Simulation summary

Task: estimate the optB86b-vdW result for an antiparallel SnS2 homobilayer switching from AbC AcB to AbC BaC stacking by interlayer sliding (under +2% biaxial strain, stacking listed bottom to top, anions in uppercase) (remark: the same calculation in r2SCAN+rVV10 missed its lab check; sensitive to the choice of valence shells).
Answer: FK-model width of a shear domain boundary 3.13 nm

Task: estimate the optB86b-vdW result for a parallel bilayer of BN sliding from Ab Bc to Ab Ca stacking (at +1% biaxial strain, sites lettered from the bottom, anions in capitals) (remark: the same calculation in r2SCAN+rVV10 missed its lab check; sensitive to the choice of valence shells).
Answer: FK-model width of a shear domain boundary 6.64 nm